First-principles data

otherwise Cl-covered Si(001)-2×1, reaction H2Se(g) → SeH* + H* (dissociative adsorption) at the two atoms of one dimer (bare Si and bare Si), 2.36 nm² cell; transition-state theory on HSE06-D3(BJ)//r2SCAN+rVV10 with a CCSD(T) cluster correction (remark: r2SCAN+rVV10 missed its lab check on barriers); base-10 logarithm of the rate constant (s⁻¹) at 400 °C, with the adsorbed state as the initial state 10.9; base-10 logarithm of the rate constant (s⁻¹) at 600 °C, with the adsorbed state as the initial state 11.3; base-10 logarithm of the rate constant (s⁻¹) at 800 °C, with the adsorbed state as the initial state 11.6; base-10 logarithm of the rate constant (s⁻¹) at 1000 °C, with the adsorbed state as the initial state 11.7